First-principles data

Calculations on the ligand transfer F* + Sn(acac)2 → acac* + SnF(acac), which hands acac to a top Al atom (originally bonded to 6 F) on α-AlF3(01-12) at its sixfold-coordinated site (surface unit cell of 1.92 nm²) with RPBE//r2SCAN+rVV10 (remark: not checked against measurements) yield an adsorption energy of the unreacted molecule (negative = exothermic) of -0.11 eV, a ΔE from separated reactants to adsorbed products, prior to desorption of -1.62 eV and an energy change of reaction at infinite separation of reactants and products, using the lowest-energy form of the surface found of -0.81 eV.
Calculations on tetragonal (P42/nmc) ZrO2 with Sc on 12.5% of the cation sites and W on 6.25% of the cation sites (stress-free, one quasi-random Zr26Sc4W2O64 cell) with DFT (r2SCAN) (remark: not checked against measurements) yield a pseudocubic lattice parameter, shortest axis of 5.078 Å, an intermediate edge length of the pseudocubic cell of 5.097 Å and a longest pseudocubic axis of 5.231 Å.
With PBEsol ΔSCF on HSE06 geometries, we obtain for a Ga atom (bonded to 4 O at 1.82 to 1.91 Å; 3.2 Å from the defect's centre; 4.0 Å into the amorphous InGaZnO4 from the interface) at an O vacancy (charge 0; 2.4 Å into the amorphous InGaZnO4 from the interface) in a stack of a-HfO2/a-InGaZnO4 stack (remark: atoms' shifts narrowly missed their lab check; one small model of the interface; includes a wider rearrangement of the stack; atoms move off their sites) a Ga 2p core-electron binding energy shift (ΔCEBE), zeroed at the interior average of the amorphous InGaZnO4 film without the defect of 0.18 eV, an initial-state contribution to the Ga 2p core-level shift relative to the mean line position inside defect-free amorphous InGaZnO4 of 0.18 eV and a ΔBE(Ga 2p), final-state component, w.r.t. avg. BE inside defect-free a-InGaZnO4 of 0.00 eV.
Calculations on the ligand transfer Cl* + Sn(acac)2 → acac* + SnCl(acac), which hands acac to a top Zn atom (originally bonded to 4 Cl) on δ-ZnCl2(100) (1.82 nm² cell) with r2SCAN+rVV10 (remark: not checked against measurements; the product has a lower form) yield an energy change of reaction, separated reactants to products after desorption of 0.34 eV.
Calculations on the recoil ejection of HF from the surface of rearranged form of amorphous HfO2 with F, then modified (added HF: 5.0 per nm²) (kick along the outward normal to the group HF as a whole, which has 1 F-Hf bond to the surface and whose F lies 2.49 Å below the highest atom, 1.19 nm² cell at 0 K) with PBEsol on r2SCAN geometries (remark: not checked against measurements; a learned potential made the glass) yield a frozen-geometry removal energy E_rem of neutral HF of 1.77 eV.
With PBEsol on HSE06 geometries, we obtain for the zirconium–zirconium complex (Zr_Y–Zr_Y) in cubic O3Y2 (Ia-3) (charge -1, spin 1/2, on the Y site with 6 O at a mean 2.28 Å and the Y site with 6 O at a mean 2.28 Å, about C1 symmetry, nucleus: Y with 6 O at 2.25 to 2.36 Å, 3.76 Å from the atom with the most spin) (remark: hardly checked against measurements for such a metal; the isotropic part lacks core polarization) a ⁸⁹Y isotropic hyperfine coupling constant of -5.29 MHz and a ⁸⁹Y uniaxial hyperfine constant (A∥ − a_iso)/2 of -1.47 MHz.
Calculations on gaseous InMe3(OMe2) (name: (dimethyl ether)trimethylindium) with G0W0@ωB97X-D3(BJ)//ωB97X-D3(BJ) yield a binding energy of the occupied level numbered 1 from the HOMO, degenerate sets counted once of 8.7 eV.
With r2SCAN + T-matrix and Boltzmann transport, we obtain for nitrogen at the tellurium position (N_Te) in TeZn (1×10²⁰ cm⁻³ of defects in the -1 charge state, neglecting phonon-carrier scattering) (remark: this method missed its lab check on dopants that give free carriers; the defect's scattering is probably a little low) a lattice thermal conductivity (LTC) at T = 200 K of 17.4 W/mK, a lattice thermal conductivity (LTC) at T = 400 K of 9.56 W/mK and a lattice thermal conductivity (LTC) at T = 600 K of 6.33 W/mK.
With PBEsol ΔSCF on r2SCAN+rVV10 geometries, we obtain for a C atom (in a molecule with no bond to the surface; bonded to H and 2 C; one of 5 alike) of intact adsorbed aniline on (101) face of alpha-cristobalite SiO2 with 2.4 O-bound trimethylsilyl groups and 2.4 OH groups per square nanometre (adsorbate coverage of 0.61 per nm²) (remark: not checked against measurements; one of several forms of this termination) a core-electron binding-energy shift of C 1s relative to C bonded to H and 2 C in aniline vapour, averaged over 5 such atoms of -0.84 eV.
Calculations on P42/nmc tetragonal HfO2 containing 9.38% lanthanum and 9.38% vanadium on the metal sites (fully relaxed Hf26La3V3O64 supercell, one special quasi-random structure) with r2SCAN+rVV10 (remark: the tetragonal cell is distorted, and is tetragonal only on average) yield an average Bader charge of La of 2.16 e, an average Bader charge of Hf of 2.73 e, an average Bader charge of V of 2.32 e and an average Bader charge of O of -1.32 e.
Calculations on an In atom (bonded to 6 O at 2.09 to 2.41 Å) in amorphous In-Zn-O with In:Zn = 1:2 (defect-free quenched configuration #4) with DFT (r2SCAN) (remark: such values missed their lab check, which had only other elements; a learned potential made the glass) yield a ¹¹⁵In NQCC (C_Q) of 331 MHz and an EFG tensor asymmetry of 0.57.
Calculations on an interfacial N dangling bond backed by two Al and one Ga, with H added, in Si3N4 on the polar faces of Al0.25Ga0.75N (1.0 Å into the Al0.25Ga0.75N from its (000-1) nitrogen-face interface with Si3N4 (interface 2)) with hybrid DFT (HSE06) (remark: one site in one model) yield a total spin moment in charge state 0 of 0.00 Bohr magnetons.
Calculations on an M-phase (P21/c) Hf0.5Zr0.5O2 (001) film with 2 layers of metal ions and vacuum on both sides (27 Å² in-plane cell with alternate Hf and Zr layers, 2 O replaced by 2 × 2 F at each of the two surfaces) with r2SCAN+rVV10 (remark: not checked against measurements) yield an expansion (+) or contraction (−) of the 1–2 cation layer spacing relative to bulk (numbering starts at the face with the higher vacuum level) of 1.9 %.
Calculations on substitutional C on an O site with added H near the amorphous Al2O3/amorphous InGaZn4O7 interface (6.6 Å deep in a-InGaZn4O7, measured from interface 1) with TASK (remark: one site in one model; the glass itself may hold the carrier; the passivant doesn't stay bonded at the defect; includes a wider rearrangement of the stack; the same calculation in HSE06 missed its lab check) yield a (+3/-1) charge transition level above the VBM of amorphous InGaZn4O7 of 1.36 eV.
With DFT-PBEsol, we obtain for the band of the wag of GeH2 bonded to two Ge (one mode per cell) at the reacting site after the step Ge2H6(g) → Ge2H5* + H* (at the two atoms of one dimer (bare Ge and bare Ge)) on bare Si(001)-2×1 (2.4 nm² supercell) (remark: the product may have lower forms) an ω_harm of 545 1/cm.
Calculations on the reaction 2 CoCp(CO)2(g) + 9 AlH3(N(CH3)3)(g) → Co2Al9(s) + 9 N(CH3)3(g) + 2 CH3CHCH2(g) + 2 C2H4(g) + 4 CO(g) + 17/2 H2(g) with ωB97M-V with measured sublimation enthalpies and rev-vdW-DF2's formation energy of the solid (remark: this method missed its lab check) yield an enthalpy of reaction at 298 K of -3.72 eV.
With DFT (r2SCAN), we obtain for a Ga atom (bonded to 4 O at 1.80 to 1.91 Å) in amorphous Ga-Zn-O with Ga:Zn = 2:1 (defect-free quenched configuration #4) (remark: such values missed their lab check; a learned potential made the glass) a ⁷¹Ga C_Q of 17.2 MHz and an EFG tensor asymmetry of 0.65.
With DFT (r2SCAN), we obtain for cobalt at the gallium position (Co_Ga) in ordered Ga0.25Al0.75P (P-43m) (atomically ordered alloy) a Bader charge on Co for defect charge state q = +1 of 0.45 e and a Bader charge on Co for defect charge state q = -1 of 0.63 e.
With r2SCAN + transition-state theory with a kT/h prefactor, we obtain for an unsaturated bond on a Si atom bonded to three C atoms, close to the interface of SiO2 on 4H-SiC(11-20) (0.8 Å into the 4H-SiC from interface 1, total charge 0, reaction: Si-H + H2O → Si-OH + H2) (remark: one path at one site in one model; more than one step, with one saddle converged; the reactants have a lower arrangement; not checked against measurements) a log10 kf (kf in s⁻¹, ZPE-corrected) at 125 °C of -5.5 and a log10 kf (kf in s⁻¹, ZPE-corrected) at 400 °C of 2.2.
Calculations on the reaction AlI2* + NiCl2* → AlClI2* + NiCl* on the Al-terminated NiAl(100) surface with harmonic transition-state theory on rev-vdW-DF2 (remark: this method missed its lab check on barriers; a lower minimum than the products' lies just after the saddle) yield a lg(k_rev/s⁻¹) at 300 °C, site-normalised, unit coverages of 8.9.
Calculations on gaseous Al(OH)(Me-amd) (name: (N,N'-dimethylacetamidinato)(hydroxo)aluminium) with ωB97M-V//ωB97X-D3(BJ) (remark: not checked against measurements) yield an EA_ad of 0.59 eV.
Calculations on the transition state of the gas-phase ligand exchange CrO2Cl2 + SiH3N(CH3)2 → CrO2(N(CH3)2)Cl + SiH3Cl (singlet pathway) with ωB97X-D3(BJ) yield an absolute frequency of the imaginary mode of 57 1/cm and a sum of Hirshfeld charges on the atoms of the first reactant of -0.07 e.
With ωB97X-D3(BJ), we obtain for the gas-phase reaction Ru(acac)2(CO)2 + C6H5OH → Ru(OC6H5)(acac)(CO)2 + Hacac (second reactant: a molecular model of a phenolic hydroxyl; surface modeled: an oxidised carbon mask, or a resist; Hacac: acetylacetone (enol), acac: acetylacetonate) a d(H–O) of the new bond in the second product of 1.01 Å and a H–O Mayer bond order in the second product (new bond) of 0.86.
Calculations on F diffusing along the Σ11 (113)[1-10] STGB of fcc Ir with DFT-PBEsol (remark: the same calculation in r2SCAN missed its lab check) yield an Em of the substitutional F–Ir vacancy pair along [1-10] of 2.18 eV, an Em of the substitutional F–Ir vacancy pair along [33-2] of 3.12 eV, a F interstitial migration barrier along [1-10] of 0.34 eV and a F interstitial migration barrier along [33-2] of 1.40 eV.